With AM05, we obtain for AgBa4As (P2/m) a density of states within about 0.4 eV of the Fermi level of 1.100 states/eV per atom.
Calculations on a Br dopant on an O site (Br_O) in rutile ruthenia (1 in 16) with BEEF-vdW yield a density of states within about 0.4 eV of the Fermi level of 0.671 states/eV per atom.
With HSE06, we obtain for Au substituting for Pd in B19 TiPd (Pmma) (1 in 16) (remark: doubtful: the cells may differ in a second way, such as a distortion that only some of them made, so their differences needn't come from the stated change) a density of states within about 0.4 eV of the Fermi level of 0.662 states/eV per atom.
With HSE06, we obtain for a Ru dopant on an In site (Ru_In) in fluorite-type In2Au (12.5% Ru) a density of states within about 0.4 eV of the Fermi level of 0.402 states/eV per atom, a spin polarisation near the Fermi level of -12.66 % and a largest spin moment on one atom of 2.222 μB.
With HSE06, we obtain for AlW2Nb (Immm) a density of states within about 0.4 eV of the Fermi level of 0.724 states/eV per atom.
Calculations on Al2PdFe2B2 (Cmmm) with HSE06 yield a density of states within about 0.4 eV of the Fermi level of 0.203 states/eV per atom, a spin polarisation near the Fermi level of -10.88 % and a largest spin moment on one atom of 2.022 μB.
Calculations on Al4Ni2MoNb (P-4m2) with HISS yield a density of states within about 0.4 eV of the Fermi level of 0.572 states/eV per atom.
Calculations on a neutral Co antisite on the Cr site (Co_Cr) in CoCrV4 (P4/mmm) (24-atom cell) with r2SCAN+rVV10 yield a density of states within about 0.4 eV of the Fermi level of 1.025 states/eV per atom.
Calculations on Ga2CuSc2 (C2/m) with HSEsol yield a density of states within about 0.4 eV of the Fermi level of 0.430 states/eV per atom.
Calculations on a neutral Si antisite on the Zr site (Si_Zr) in Al2Zr2Si2C5 (R-3m) (33-atom cell) with LDA yield a density of states within about 0.4 eV of the Fermi level of 0.154 states/eV per atom.
Calculations on Pt2ScSi2 (P4/nmm) with r2SCAN-L yield a density of states within about 0.4 eV of the Fermi level of 0.471 states/eV per atom.
With SCAN, we obtain for Ca2CuAu (Cmmm) a density of states within about 0.4 eV of the Fermi level of 0.613 states/eV per atom.
With r2SCAN+SOC, we obtain for Bi substituting for Sn (next to 2 S and 4 Te) in TiSn3S4Te4 (C2) (1 in 6) a density of states within about 0.4 eV of the Fermi level of 0.324 states/eV per atom.
With rVV10, we obtain for S substituting for Br in ScIBr (P21/m) (1 in 8) a density of states within about 0.4 eV of the Fermi level of 0.758 states/eV per atom.
Calculations on MnCuSrTe3 (P21/m) with PBEsol+SOC yield a density of states within about 0.4 eV of the Fermi level of 0.467 states/eV per atom, a largest spin moment on one atom of 3.953 μB and a largest orbital moment on one atom, in size of 0.053 μB.
With PBEsol, we obtain for Cd substituting for Mo in cubic perovskite BaMoO3 (Pm-3m) (1 in 8) a density of states within about 0.4 eV of the Fermi level of 0.351 states/eV per atom.
Calculations on a neutral Mg vacancy in Mg3PdGa2Al3 (P31m) (27-atom cell) with HSE06 yield a density of states within about 0.4 eV of the Fermi level of 0.297 states/eV per atom.
With r2SCAN+SOC, we obtain for a Ti dopant on a Hf site (Ti_Hf) in Al5IrHf (P4/mmm) (1 in 4) a density of states within about 0.4 eV of the Fermi level of 0.330 states/eV per atom.
Calculations on a Ge dopant on an As site (Ge_As) in Sc4AsS4 (I4/m) (1 in 4) with PBEsol yield a density of states within about 0.4 eV of the Fermi level of 0.314 states/eV per atom.
Calculations on CoSc2Mg2 (I4/mmm) with PBEsol yield a density of states within about 0.4 eV of the Fermi level of 0.633 states/eV per atom, a spin polarisation near the Fermi level of 0.57 % and a largest spin moment on one atom of 0.691 μB.
Calculations on a neutral Al vacancy (V_Al) (next to 9 Al and 2 Mn) in Al12CoMn (Amm2) (28-atom cell) with r2SCAN+rVV10 yield a density of states within about 0.4 eV of the Fermi level of 0.346 states/eV per atom.
Calculations on an Ag dopant on a Zn site (Ag_Zn) (next to 2 Ge and 1 Zn) in Zn3La2Ge (Pmm2) (1 in 12) with PBEsol yield a density of states within about 0.4 eV of the Fermi level of 0.821 states/eV per atom.
Calculations on an Ag dopant on an Au site (Ag_Au) (6-fold site) in In2CuAu7Sb2 (Fmmm) (1 in 14) with HSE06 yield a density of states within about 0.4 eV of the Fermi level of 0.321 states/eV per atom.
With mBEEF, we obtain for an I dopant on a Te site (I_Te) in CuSc6Te2 (P-62m) (1 in 6) a density of states within about 0.4 eV of the Fermi level of 0.968 states/eV per atom.
With vdW-DF3-opt1, we obtain for AuK2Br4 (P4/mmm) a density of states within about 0.4 eV of the Fermi level of 0.275 states/eV per atom.
With r²SCAN, we obtain for Au5Ba2Sb3 (P-4m2) a density of states within about 0.4 eV of the Fermi level of 0.311 states/eV per atom.
Calculations on a neutral Te vacancy (V_Te) (next to 2 Ti and 1 Zr) in a sheet of TiZr2Te6 (27-atom cell) with HSE03 yield a density of states within about 0.4 eV of the Fermi level of 0.381 states/eV per atom.
With optPBE-vdW, we obtain for AgAu7Sn8Sb8 (P1) (remark: doubtful) a density of states within about 0.4 eV of the Fermi level of 0.331 states/eV per atom.
Calculations on Mg substituting for Nb in C15 NbCo2 (Fd-3m) (1 in 8) with PBEsol yield a density of states within about 0.4 eV of the Fermi level of 1.448 states/eV per atom, a spin polarisation near the Fermi level of -7.51 %, a net spin moment of the cell of 3.941 μB and a largest spin moment on one atom of 0.264 μB.
With PBEsol, we obtain for a neutral Bi antisite on the Fe site (Bi_Fe) in BiFeO4 (I41md) (36-atom cell) a density of states within about 0.4 eV of the Fermi level of 0.265 states/eV per atom, a spin polarisation near the Fermi level of -24.48 %, a net spin moment of the cell of 14.11 μB and a largest spin moment on one atom of 2.576 μB.
With r²SCAN, we obtain for a neutral Pd-on-Ge antisite (next to 6 Nb and 3 Pd) in NbPdGe (P-62m) (27-atom cell) a density of states within about 0.4 eV of the Fermi level of 0.663 states/eV per atom.
Calculations on ZnNiAs (F-43m) with mBEEF yield a density of states within about 0.4 eV of the Fermi level of 0.405 states/eV per atom.